First-principles data

* rutile germanium dioxide in #136, substitutional Ir on the Ge site (Ir$_{Ge}$), lowest-energy configuration for each charge state: DD-r2SCAN (remark: the supercell may bias an open shell's anisotropy; not checked against measurements) lowest principal value of the elastic dipole (positive if it expands the crystal) (charge 0) 5.8 eV, middle principal value of the elastic dipole (positive if it expands the crystal) (charge 0) 7.4 eV, highest principal value of the elastic dipole (positive if it expands the crystal) (charge 0) 15.1 eV